Simulation summary

Task: estimate the r²SCAN result for LaPrAl2O6 (I-42m, No. 121) (remark: 4f levels left out).
Answer: calculated lowest direct bandgap 3.91 eV